Simulation summary

hybrid DFT (HSE06) predicts that PtNaKAs2 (space group P21/c, #14) has a computed direct gap Eg^dir of 1.55 eV.